First-principles data

compound  space group  system  method  anisotropic Eliashberg T_c (r2SCAN, with any spin-orbit correction) [K]
intermetallic Ti3Cu2  #129  spin-orbit: if heavy  anisotropic Eliashberg theory in r²SCAN  0.0
intermetallic Sr2Cu2In  #71  -  anisotropic Eliashberg theory in r²SCAN  0.0
PrZn2P2 (praseodymium zinc phosphide)  #164  -  anisotropic Eliashberg theory in r²SCAN  1.0
ZrGe2 (zirconium germanide)  #63  -  anisotropic Eliashberg theory in r²SCAN  0.0